First-principles data

monoclinic ZrO2 (space group P21/c), B migration by the interstitial mechanism, path: the lowest for long-range travel along one line, charge +3
functional: DFT (PBEsol)
remark: a rival form or path lies close; not checked against measurements
ΔVm (> 0 if the migration barrier rises under compression): -6.9 Å³
slope of migration energy vs. tensile biaxial strain in the (001) plane: -86 meV/%
change in migration barrier per unit tensile strain, uniaxial stress along [100]: 41 meV/%

isolated slab with 4 metal-atom layers built from bulk non-polar Pbcn HfO2 in the (110) orientation, Miller indices referred to a 4.9 × 5.7 × 5.2 Å cell, 3 H2O adsorbed per 39 Å² surface cell on each side
functional: r2SCAN+rVV10
remark: this method missed its lab check
specific surface energy (mean of both faces, relative to the crystal and free H2O at 0 K): -0.26 J m-2
average adsorption energy E_ads per H2O molecule, referenced to the clean slab (negative if favourable): -1.691 eV

gaseous Mo(CO)3(PF3)⁻, doublet, anion of: tricarbonyl(trifluorophosphine)molybdenum
functional: ωB97X-D3(BJ)
smallest molybdenum–carbon internuclear separation (central atom to ligand): 1.907 angstrom
max. central atom-ligand distance d(Mo-C): 2.025 angstrom
molybdenum–phosphorus distance: 2.194 angstrom
smallest angle subtended at molybdenum by two bonded carbon atoms: 90 deg
largest C–Mo–C bond angle: 170 deg
smallest C–Mo–P bond angle: 84 deg

SiO2 on the polar faces of 4H-SiC, C atom (bonded to 1 H at 1.09 Å and 3 Si at 1.86 Å; 0.8 Å into the 4H-SiC from the interface at the C face (000-1) of 4H-SiC) in a stack
functional: HSE06 hybrid DFT
remark: one small model of the interface
C IAO charge (ground state): -1.00 e